Within DFT-HSE06, a Co₂CdF₆(10-10) slab [P-31m] (d_slab = 17.9 Å) (remark: doubtful: the cells may be in different spin or electronic states, so their differences needn't come from the stated change) is found to have a computed energy band gap of 3.78 eV.

a Li₂CN₂(100) slab [I4/mmm] (d_slab = 3.7 Å) was studied in PBE0@PBE, where its computed energy band gap equals 5.18 eV.

Within DFT-PBEsol, Ti₂As [I4/mmm] is found to have a computed energy band gap of 0.00 eV.

Within HSE12+SOC, a ZnMoZrHf(110) slab [P4mm] (d_slab = 4.8 Å) is found to have a computed energy band gap of 0.00 eV.